Computed values

MoCl5-treated amorphous Ta2O5 (4.7 OH/nm², bearing MoCl4* and Cl*, with one O transferred from the surface to Mo in the optimized geometry), reaction MoOCl4* + H2 → MoHOCl3* + HCl, A = 1.27 nm² per cell by optB88-vdW//r2SCAN+rVV10 (remark: not checked against measurements; one patch of a glass that a learned potential made; the precursor's own reaction is doubtful; the reference surface relaxed to a lower form; the slab has a lower form) => ΔE‡ (from the adsorbed state) 1.26 eV, TS energy relative to separated reactants 1.13 eV, reaction energy from the separated reactants to the adsorbed products 0.85 eV, overall energy change of reaction from isolated reactants to isolated products 1.30 eV, desorption energy of the gaseous by-product 0.44 eV
bare molybdenum(110), reaction MoO2Cl2 → MoO2Cl2* (between the inhibitors) at a full inhibitor layer of butylamine (bound by BuNH2 → C4H10N* + ½ H2; 5.9 per nm²), less one molecule per cell,, A = 1.54 nm² per cell by r2SCAN+rVV10 (remark: not checked against measurements; the adsorbed precursor is ionized, so this holds only at about one per cell; the inhibitors move aside, over an unknown barrier; the top may be a constrained point on the way into the layer) => ΔE‡ (from the adsorbed state) 1.11 eV
H-covered Si0.5Ge0.5(100) surface (2×1, 1 H on each dimer atom), etch step (*Ge)(*GeH)(*Si)SiF + HF(g) + H2O(g) → (*GeH)(*Si)SiF2 + *GeH + H2O(g) (HF breaking the Si-Ge back bond, with H2O as the proton's relay), attack on the 2.39 Å bond of Si, initial distances to F, Si, Ge and Ge of 1.61, 2.36, 2.39 and 2.46 Å respectively, 1.22 nm² slab cell by HSE06-D3(BJ)//r2SCAN+rVV10 (remark: r2SCAN+rVV10 missed its lab check on barriers; a higher saddle may lie on the way; one random arrangement of the alloy; the saddle covers only a later part of the step) => intrinsic activation barrier (referenced to the adsorbed reactants) 1.24 eV, barrier height relative to the separated reactants 0.42 eV
α-cristobalite SiO2(101) with surface densities of 2.4 × 10^14 cm⁻² OSiMe3 and 2.4 × 10^14 cm⁻² OH, etch step (*O)Si(CH3)3 + FNO(g) → (*O)SiF(CH3)2 + CH3(NO)(g) (FNO replacing CH3), surface area of 1.63 nm² per cell by ωB97M-V//r2SCAN+rVV10 (remark: r2SCAN+rVV10 missed its lab check on barriers; a lower path may exist) => ΔE‡ relative to the adsorbed state 1.47 eV, TS energy relative to separated reactants 1.36 eV, Ea,overall (largest rise from any state to a later one, incl. desorption) 1.47 eV
amorphous TiO2 surface with OH groups at a density of 4.1 nm⁻², following the adsorption step Ru(PhEt)(Et-chd) + O-H* → O-Ru(PhEt)(Et-chd·H)*, reaction Ru(PhEt)(Et-chd·H)* + H2 → RuH(PhEt)(Et-chd·H)* + H* (with that H on an atom that held the fragment), A = 1.46 nm² per cell by r2SCAN+rVV10 (remark: not checked against measurements; a lower path may exist; one patch of a glass that a learned potential made; the precursor's own reaction is doubtful) => ΔE‡ (from the adsorbed state) 1.15 eV, TS energy relative to separated reactants 1.06 eV
(110)-oriented silicon in which every top surface atom carries one H atom, etch step (*Si)(*SiH)2SiH + HBr(g) → (*Si)(*SiH)2SiBr + H2(g) (HBr replacing H), simulation cell of 1.25 nm² by HSE06-D3(BJ)//r2SCAN+rVV10 with a CCSD(T) cluster correction (remark: r2SCAN+rVV10 missed its lab check on barriers) => intrinsic activation barrier (referenced to the adsorbed reactants) 1.48 eV, barrier height relative to the separated reactants 1.35 eV, reverse activation energy relative to the adsorbed products 1.50 eV
hydroxylated monoclinic ZrO2 (-111) surface with a bridging OH density of 4.5 nm⁻², reaction Ru(tmm)(CO)3 → Ru(tmm)(CO)2* + CO (Ru(tmm)(CO)3 = tricarbonyl(trimethylenemethane)ruthenium), A = 1.33 nm² per cell by r2SCAN+rVV10 (remark: this method missed its lab check on barriers) => ΔE‡ (from the adsorbed state) 1.48 eV, TS energy relative to separated reactants 0.70 eV
bare Si(001)-2×1 surface, reaction PH3(g) → PH2* + H* (dissociative adsorption; PH2 goes to the Si atom and H to the Sb atom) at the two atoms of one dimer (bare Si and bare Sb), A = 2.36 nm² per surface cell by rev-vdW-DF2//r2SCAN+rVV10 (remark: r2SCAN+rVV10 missed its lab check on barriers; the adsorbed state is at another site) => transition-state energy relative to the adsorbed state 1.30 eV
clean C54-TiSi2(001), reaction AcOH → C2H3O2* + H* (by C-H scission; AcOH = acetic acid), A = 1.57 nm² per cell by optB88-vdW//r2SCAN+rVV10 (remark: r2SCAN+rVV10 missed its lab check on barriers; includes a rearrangement of the surface; the slab has a lower form) => ΔE‡ (from the adsorbed state) 1.68 eV
Ge(110) surface with all other surface sites capped by H, reaction SiCl4(g) → SiCl3* + Cl* (dissociative adsorption) at two bonded surface atoms (bare Ge and bare Ge), A = 1.36 nm² per surface cell by HSE06-D3(BJ)//r2SCAN+rVV10 (remark: r2SCAN+rVV10 missed its lab check on barriers) => transition-state energy relative to the adsorbed state 0.60 eV, transition state energy with respect to the isolated reactants 0.06 eV, backward reaction barrier 1.83 eV, ΔE‡_overall, largest rise from any state to a subsequent one 0.60 eV
H-passivated Ge(001)-(2×1), reaction H* + H* → H2(g) (recombinative desorption) at the two atoms of one dimer (Ge-H and Sn-H), A = 2.56 nm² per surface cell by r2SCAN+rVV10 (remark: this method missed its lab check on barriers; a higher saddle may lie on the way; the surface rearranged as it relaxed) => forward activation energy 1.81 eV, reverse activation energy from the adsorbed products 0.84 eV
clean β-Mo2N(001), etch step HBr(g) → Br (on 2 Mo) + H (on 1 N) (HBr splitting its H-Br bond, starting over Mo and N), surface area of 1.44 nm² per cell by RPBE//r2SCAN+rVV10 (remark: not checked against measurements; its electronic state is in doubt; r2SCAN+rVV10's magnetism here may be an artefact; the surface is metastable, as it has a lower form) => ΔE‡ relative to the adsorbed state 0.03 eV, TS energy relative to separated reactants 0.10 eV, backward reaction barrier 1.30 eV, max_(i<j) (Ej − Ei) along the reaction path 0.10 eV
hydroxylated α-Al2O3(0001), with 15.3 bridging OH per nm², reaction O-SiMe3* + NH3 → O-H* + SiMe3(NH2) (inhibitor's displacement; following O-H* + SiMe3(NMe2) → O-SiMe3* + HNMe2; the grafted Si is bonded to one O of the surface), 1.37 nm² cell by HSE06-D3(BJ)//r2SCAN+rVV10 (remark: not checked against measurements) => transition-state energy relative to the adsorbed state 2.26 eV, transition state energy with respect to the isolated reactants 1.77 eV, reverse activation energy from the adsorbed products 1.94 eV
hydroxylated m-HfO2(-111) (2.3 terminal OH/nm², 2.3 bridging OH/nm²), reaction aniline → NHPh* + H* (by N-H scission), A = 1.31 nm² per cell by optB88-vdW//r2SCAN+rVV10 (remark: r2SCAN+rVV10 missed its lab check on barriers; the adsorbed and transition states count from slightly different forms of the surface; the reference surface relaxed to a lower form; the surface rearranged as it relaxed) => ΔE‡ (from the adsorbed state) 0.95 eV
wurtzite ZnO(0001) with a bridging hydroxyl coverage of 5.6 OH/nm², reaction O-H* + SiMe3(NMe2) → O-SiMe3* + HNMe2 (first ligand exchange), A = 1.08 nm² per surface cell by RPBE//r2SCAN+rVV10 (remark: r2SCAN+rVV10 missed its lab check on barriers; a higher saddle may lie on the way; a more strongly bound state lies off this path; the polar slab has an unscreened field) => transition-state energy relative to the adsorbed state 1.02 eV, Ea,overall incl. desorption (largest energy increase from any state to a later one) 1.43 eV
Cu2O(100) with 5.6 bridging OH/nm² (model of native copper oxide), reaction Ru(EtCp)(NC4H4) → Ru(NC4H4)* + EtCp* (Ru(EtCp)(NC4H4) = (ethylcyclopentadienyl)(pyrrolyl)ruthenium), A = 1.43 nm² per cell by optB88-vdW//r2SCAN+rVV10 (remark: r2SCAN+rVV10 missed its lab check on barriers) => ΔE‡ (from the adsorbed state) 3.44 eV, TS energy relative to separated reactants 2.22 eV
Zr2Al2O7 in non-crystalline form, reaction Al-O + NH3 → Al-NH2 + H-O of one molecule with one Al-O bond, for a representative 1.78 Å bond between the Al under attack (bound to 5 O) and the leaving-group O (bound to 2 Al and 1 Zr, at 95° and 136° to the bond) by r2SCAN+rVV10 (remark: barely checked against measurements; a learned potential made the glass; other bonds change too; probably about 0.2 eV too low, to judge by coupled cluster on molecules; the search is unsure in glasses with a metal; the attacked bond doesn't fully break) => transition-state energy above the molecule's lowest state beside the bond 1.02 eV
Ti(0001) with 0.8×10¹⁴ cm⁻² Cl adsorbed on the terrace, etch step *Ti + *Cl → TiCl(g) (the Ti is an adatom, and takes Cl from the terrace), surface area of 1.19 nm² per cell by RPBE//r2SCAN+rVV10 (remark: not checked against measurements; its electronic state is in doubt; r2SCAN+rVV10's magnetism here may be an artefact; the saddle may be that of another motion) => barrier height 0.18 eV, reverse activation energy from the adsorbed products 0.10 eV
bare Ru(0001), reaction BuPO3H2 → O2P(OH)Bu* + H* (by O-H scission; BuPO3H2 = butylphosphonic acid), 1.01 nm² cell by RPBE//r2SCAN+rVV10 (remark: r2SCAN+rVV10 missed its lab check on barriers) => ΔE‡ (from the adsorbed state) 0.44 eV, TS energy relative to separated reactants 0.49 eV
hydroxylated tetragonal SrTiO3(001), SrO-ended, with 3.3 OH that bridge two Sr and 3.3 lattice OH per nm², etch step HBr(g) → Br (on 2 Sr) + H (on 1 O) (HBr splitting its H-Br bond, starting over Sr and O), surface area of 1.21 nm² per cell by r2SCAN+rVV10 (remark: not checked against measurements; no saddle was found; the surface is metastable, as it has a lower form) => ETS − EIS 0.00 eV
otherwise hydrogen-terminated 4H-SiC(000-1) surface with steps one bilayer high, reaction Br* + H* → HBr(g) (recombinative desorption) at two neighbouring atoms of a step's edge (Si-Br and Si-H), A = 2.62 nm² per surface cell by rev-vdW-DF2//r2SCAN+rVV10 (remark: r2SCAN+rVV10 missed its lab check on barriers; a spin crossing wasn't calculated; the saddle may be that of another motion) => forward activation energy 3.84 eV, reverse activation energy from the adsorbed products 0.10 eV
bare TiN(100), reaction toluidine → C7H8N* + H* (by C-H scission, with the H going to the surface's N; toluidine = p-toluidine), 1.16 nm² cell by r2SCAN+rVV10 (remark: this method missed its lab check on barriers) => ΔE‡ (from the adsorbed state) 1.32 eV, TS energy relative to separated reactants -0.20 eV
Rh(111) with 1.0×10¹⁴ cm⁻² Br adsorbed on the terrace, etch step *Rh + *Br → RhBr(g) (the Rh is an adatom, and takes Br from the terrace), surface area of 0.99 nm² per cell by RPBE//r2SCAN+rVV10 (remark: not checked against measurements; its electronic state is in doubt; r2SCAN+rVV10's magnetism here may be an artefact) => ETS − EIS 0.13 eV, reverse activation energy from the adsorbed products 0.22 eV
AlN(0001) surface terminated by NH2 on three quarters of the top Al and by NH3 on the remaining quarter, reaction Ru(cymene)(chd) → Ru(cymene)* + chd (Ru(cymene)(chd) = (1,3-cyclohexadiene)(p-cymene)ruthenium), A = 1.00 nm² per cell by optB88-vdW//r2SCAN+rVV10 (remark: r2SCAN+rVV10 missed its lab check on barriers; a lower path may exist; crowded by its periodic images; from a constrained structure, not a true saddle; the polar slab has an unscreened field) => ΔE‡ (from the adsorbed state) 2.78 eV